AgBr (silver bromide) in P6₃/mmc, no. 194 / r2SCAN / crystallographic density Dx 6.39 g/cm³ / energy relative to competing phases -50 meV atom⁻¹ / cohesive energy Ec 2.55 eV per atom; vs lab value: AgBr (Fm-3m): cohesive energy = 2.55 eV per atom; AgBr (bromargyrite, rock salt, Fm-3m): density = 6.4772 g/cm³ (299 K, X-ray diffraction)
Pd₂BeAl in P4/mmm, no. 123 / r2SCAN / crystallographic density Dx 8.12 g/cm³ / energy relative to competing phases 47 meV atom⁻¹ / cohesive energy Ec 4.60 eV per atom / total DOS at the Fermi energy 0.36 per eV per atom